Simulation summary

- carbon at the coincidence-lattice interface of rhodium (111) with the titanium-terminated (111) face of TiN, area per solute 1.00 nm², supercell with 16:13 surface cells, rotation angle 13.9°, in-plane strains in TiN of -0.4% and -0.4%: r2SCAN (remark: this method missed its lab check; an idealized interface, with no sites tried inside the TiN; the conductor would break within itself first) solute-induced change in the work of separation per solute atom in the Rice-Wang model, solute on the Rh side after fracture (negative = embrittling) 0.00 eV, areal change in interface separation energy caused by the solute, solute left on the Rh surface 0.00 J m-2
- W substituting for Al at the (112)[1-10] symmetric tilt grain boundary in θ-CuAl2, one solute atom per 0.83 nm²: PBEsol (remark: not checked against measurements; the fracture surfaces are metastable) Δ(2γ_int) per solute atom in the Rice-Wang model, solute in the as-cleaved position (negative = embrittling) 1.69 eV
- Cl substituting for Mo at the coincidence interface of tetragonal MoSi2(110) with β-Si3N4(0001), area per solute 0.53 nm², supercell with 3:1 surface cells, rotation angle 29.9°, in-plane strains in Si3N4 of 3.1% and 2.8%: PBEsol (remark: the same calculation in r2SCAN missed its lab check; an idealized interface, with no sites tried inside the Si3N4; the fracture surfaces are metastable) Rice-Wang change in cleavage work per impurity atom (negative when embrittling), impurity left on the MoSi2 side of the cleaved interface -1.23 eV
- In solute atom in the [001]-tilt Σ5 (310) symmetric grain boundary of bcc Mo, areal solute density 1/0.78 nm⁻²: PBEsol (remark: only its sign in r2SCAN was checked against measurements) Rice-Wang strengthening energy per solute atom (positive = strengthening, negative = embrittling), solute in its most stable site on either fracture surface -2.17 eV